First-principles data

Within GGA-PBEsol, YSc2InN4 in I-4m2 is found to have an elastic modulus C13 of 114.5 GPa, an elastic modulus C33 of 348.9 GPa and an elastic modulus C44 of 134.8 GPa.
tetragonal VTaC2 in P4/mmm was studied in GGA-PBEsol, where its elastic modulus C13 equals 117.8 GPa, its elastic modulus C33 equals 749.8 GPa and its elastic modulus C44 equals 184.8 GPa.
rhombohedral scandium aluminate in R32 was studied in GGA-PBE, where its elastic modulus C13 equals 117.0 GPa, its elastic modulus C33 equals 311.0 GPa and its elastic modulus C44 equals 94.35 GPa.
Within GGA-PBEsol, tetragonal platinum dibismuthide in I4/mmm is found to have an elastic modulus C13 of 46.52 GPa, an elastic modulus C33 of 76.08 GPa, an elastic modulus C44 of 21.27 GPa, a VRH Poisson's ratio of 0.376, a longitudinal sound speed in the polycrystalline material of 2.509 km/s and an isotropic aggregate VS of 1.118 km/s.
Within GGA-PBEsol, Li2TaNbO6 in R-3 is found to have an elastic modulus C13 of 104.8 GPa, an elastic modulus C33 of 285.3 GPa, an elastic modulus C44 of 111.3 GPa, a VRH Poisson's ratio of 0.227, a longitudinal sound speed in the polycrystalline material of 6.833 km/s and an isotropic aggregate VS of 4.062 km/s.
RuNiSi2 in P4/mmm was studied in GGA-PBEsol, where its elastic modulus C13 equals 182.9 GPa, its elastic modulus C33 equals 363.8 GPa, its elastic modulus C44 equals 87.67 GPa, its VRH Poisson's ratio equals 0.348, its longitudinal sound speed in the polycrystalline material equals 6.726 km/s and its isotropic aggregate VS equals 3.251 km/s.
hexagonal Ru3Cu in P-6m2 was studied in GGA-PBE, where its elastic modulus C13 equals 135.4 GPa, its elastic modulus C33 equals 419.7 GPa, its elastic modulus C44 equals 85.30 GPa, its VRH Poisson's ratio equals 0.285, its longitudinal sound speed in the polycrystalline material equals 6.063 km/s and its isotropic aggregate VS equals 3.323 km/s.
rhombohedral BiSbSe2Te in R3m was studied in PBE+D3(BJ), where its elastic modulus C13 equals 26.33 GPa, its elastic modulus C33 equals 47.83 GPa and its elastic modulus C44 equals 33.17 GPa.
Li4NI in R-3m was studied in GGA-PBE, where its elastic modulus C13 equals 14.17 GPa, its elastic modulus C33 equals 65.38 GPa and its elastic modulus C44 equals 22.33 GPa.
Within GGA-PBEsol, Cd2Zn3Te5 in I-4m2 is found to have an elastic modulus C13 of 38.54 GPa, an elastic modulus C33 of 64.06 GPa and an elastic modulus C44 of 25.43 GPa.
Within GGA-PBEsol, hexagonal NbMoN2 in P-6m2 is found to have an elastic modulus C13 of 215.5 GPa, an elastic modulus C33 of 637.7 GPa and an elastic modulus C44 of 110.8 GPa.
Within PBE+D3(BJ), In2SeS in P63mc is found to have an elastic modulus C13 of 12.94 GPa, an elastic modulus C33 of 37.10 GPa and an elastic modulus C44 of 8.76 GPa.
Fe2PBr in P4mm was studied in PBE+D3(BJ), where its elastic modulus C13 equals 14.12 GPa, its elastic modulus C33 equals 50.55 GPa and its elastic modulus C44 equals 16.72 GPa.
Within GGA-PBEsol, hexagonal ZrSiC2 in P63mc is found to have an elastic modulus C13 of 124.9 GPa, an elastic modulus C33 of 251.4 GPa and an elastic modulus C44 of 16.67 GPa.
Within GGA-PBEsol, trigonal CdSnSb2 in P3m1 is found to have an elastic modulus C13 of 25.04 GPa, an elastic modulus C33 of 69.66 GPa, an elastic modulus C44 of 10.42 GPa, a VRH Poisson's ratio of 0.379, a longitudinal sound speed in the polycrystalline material of 3.127 km/s and an isotropic aggregate VS of 1.381 km/s.
GeBi2Sb2Te7 in P3m1 was studied in rev-vdW-DF2, where its elastic modulus C13 equals 24.89 GPa, its elastic modulus C33 equals 45.87 GPa and its elastic modulus C44 equals 31.69 GPa.